Ba2GaNbO6 (No. 123) by MACE-MPA-0 (machine-learned potential) -> formation enthalpy -2.7 eV atom⁻¹
ScRhIn5 (No. 123) by SCAN (remark: doubtful: it includes the strain energy of another functional's geometry) -> formation enthalpy -0.5 eV atom⁻¹